{"compound": "gas-phase dissociation Ti(OEt)2 → Ti(OEt) + OEt", "method": "CCSD(T)//ωB97X-D3(BJ)", "remark": "not checked against measurements; a ground state's spin is unsure; a structure keeps a stray imaginary mode", "bond strength (BDE, 0 K) [eV]": 5.27}
{"compound": "gas-phase fragmentation Mg(OH)(acac) → Mg(OH) + acac", "system": "acac: acetylacetonato", "method": "r²SCAN-D4//ωB97X-D3(BJ)", "remark": "not checked against measurements", "bond strength (BDE, 0 K) [eV]": 5.04}
{"compound": "gas-phase dissociation Mo(CO)5(NMe3) → Mo(CO)4(NMe3) + CO", "method": "B2GP-PLYP-D3(BJ)//ωB97X-D3(BJ)", "remark": "not checked against measurements", "bond strength (BDE, 0 K) [eV]": 1.56}
{"compound": "the gas-phase dissociation PtCl2(cod) → PtCl2 + cod", "system": "cod: 1,5-cyclooctadiene", "method": "r²SCAN-D4//ωB97X-D3(BJ)", "remark": "not checked against measurements", "bond strength (BDE, 0 K) [eV]": 3.38}
{"compound": "gas-phase dissociation SeMe(OSiMe3) → Se(OSiMe3) + CH3", "method": "PBE0-D3(BJ)//ωB97X-D3(BJ)", "remark": "not checked against measurements", "bond strength (BDE, 0 K) [eV]": 2.54}
{"compound": "gas-phase dissociation MoO2(NH2)(iPr-amd) → MoO2(NH2) + iPr-amd", "system": "iPr-amd: N,N'-diisopropylacetamidinato", "method": "r²SCAN-D4//ωB97X-D3(BJ)", "remark": "not checked against measurements", "bond strength (BDE, 0 K) [eV]": 3.73}
{"compound": "gas-phase dissociation SiF(OMe)3 → SiF(OMe)2 + OCH3", "method": "CCSD(T)//ωB97X-D3(BJ)", "remark": "not checked against measurements", "bond strength (BDE, 0 K) [eV]": 5.43}
{"compound": "gas-phase dissociation BF3(PMe3) → BF2(PMe3) + F", "method": "CCSD(T)//ωB97X-D3(BJ)", "remark": "not checked against measurements", "bond strength (BDE, 0 K) [eV]": 6.98}